- B3 Ru2 [P63/mmc]: TASK (remark: not checked against measurements) product ρλ of resistivity and mean free path (constant mean free path, along a) 13.0 ×10⁻¹⁶ Ω m², product ρλ of resistivity and mean free path (constant mean free path, along c) 19.4 ×10⁻¹⁶ Ω m², product ρλ of resistivity and mean free path (constant mean free path, averaged over directions) 14.6 ×10⁻¹⁶ Ω m²
- Al3 Au1 La1 [I4mm], r²SCAN geometry: r2SCAN product ρλ of resistivity and mean free path (constant mean free path, along a) 22.1 ×10⁻¹⁶ Ω m², product ρλ of resistivity and mean free path (constant mean free path, along c) 23.5 ×10⁻¹⁶ Ω m², product ρλ of resistivity and mean free path (constant mean free path, from the conductivity's mean over directions) 22.5 ×10⁻¹⁶ Ω m²
- In4 Pb1 Sr3 [Cmcm], r2SCAN-relaxed structure, a < b < c: LAK product ρλ of resistivity and mean free path (constant mean free path, along a) 48.9 ×10⁻¹⁶ Ω m², product ρλ of resistivity and mean free path (constant mean free path, along b) 85.6 ×10⁻¹⁶ Ω m², product ρλ of resistivity and mean free path (constant mean free path, along c) 129 ×10⁻¹⁶ Ω m², product ρλ of resistivity and mean free path (constant mean free path, from the conductivity's mean over directions) 75.1 ×10⁻¹⁶ Ω m²
- In1 Mg1 [P4/mmm]: PBEsol (remark: not checked against measurements) product ρλ of resistivity and mean free path (constant mean free path, along a) 7.43 ×10⁻¹⁶ Ω m², product ρλ of resistivity and mean free path (constant mean free path, along c) 8.40 ×10⁻¹⁶ Ω m², product ρλ of resistivity and mean free path (constant mean free path, averaged over directions) 7.73 ×10⁻¹⁶ Ω m²
- Cd1 Ge1 Sr1 [Pnma], after r2SCAN structural relaxation, unit cell with b < a < c: HSE06 (remark: its Fermi surface is small, so slight doping could change this greatly) product ρλ of resistivity and mean free path (constant mean free path, along a) 325 ×10⁻¹⁶ Ω m², product ρλ of resistivity and mean free path (constant mean free path, along b) 236 ×10⁻¹⁶ Ω m², product ρλ of resistivity and mean free path (constant mean free path, along c) 185 ×10⁻¹⁶ Ω m², product ρλ of resistivity and mean free path (constant mean free path, from the conductivity's mean over directions) 236 ×10⁻¹⁶ Ω m²
- beta-Ni3Sb, r²SCAN geometry: r2SCAN (remark: the lattice has imaginary phonons at 295 K in one or more functionals) product ρλ of resistivity and mean free path (constant mean free path) 6.77 ×10⁻¹⁶ Ω m²
- Li4Ba3Sn8 [C2/m], r2SCAN structure, axes b < c < a: r2SCAN product ρλ of resistivity and mean free path (constant mean free path, from the conductivity's mean over directions) 87.9 ×10⁻¹⁶ Ω m²
- Li5 Sn2 [R-3m], r²SCAN geometry: r2SCAN product ρλ of resistivity and mean free path (constant mean free path, along a) 23.6 ×10⁻¹⁶ Ω m², product ρλ of resistivity and mean free path (constant mean free path, along c) 27.8 ×10⁻¹⁶ Ω m², product ρλ of resistivity and mean free path (constant mean free path, from the conductivity's mean over directions) 24.9 ×10⁻¹⁶ Ω m²